DFT results

Calculations on Mg2Bi2S4BrCl (space group Cm) with MACE-MPA-0 (machine-learned potential) yield a ΔEf of -1.03 eV atom⁻¹.
With r2SCAN meta-GGA, we obtain for BaLaPt2Bi2 (space group P-3m1) a ΔEf of -1.00 eV atom⁻¹.
Calculations on CdMgLa10 (space group I4/mmm) with MACE-MPA-0 (machine-learned potential) yield a ΔEf of -0.07 eV atom⁻¹.
With r2SCAN+rVV10, we obtain for WSnS2Se2 (space group P-6m2) a ΔEf of -0.41 eV atom⁻¹.
Calculations on Sr3CaH8 (space group I4/mmm) with GGA-PBEsol yield a ΔEf of -0.55 eV atom⁻¹.
Calculations on orthorhombic lanthanum orthotantalate with HSE06 hybrid DFT yield a ΔEf of -3.40 eV atom⁻¹.
With PET-OMat-S+D3(BJ) (machine-learned potential), we obtain for Al2Ga2BAs5 (space group R3m) a ΔEf of -0.16 eV atom⁻¹.
Calculations on Bi2Sr2RbCs (space group P4mm) with r2SCAN meta-GGA yield a ΔEf of -0.89 eV atom⁻¹.
Calculations on Ga4P3Sb (space group I-42m) with GGA-PBEsol yield a ΔEf of -0.30 eV atom⁻¹.
Calculations on Zn2CaSrSi2 (space group P-3m1) with r2SCAN meta-GGA yield a ΔEf of -0.52 eV atom⁻¹.
With SCAN+rVV10, we obtain for Ag2LaMg2 (space group I4/mmm) a ΔEf of -0.32 eV atom⁻¹.
With PET-OMat-S (machine-learned potential), we obtain for PdFe2 (space group Fd-3m) a ΔEf of 0.02 eV atom⁻¹.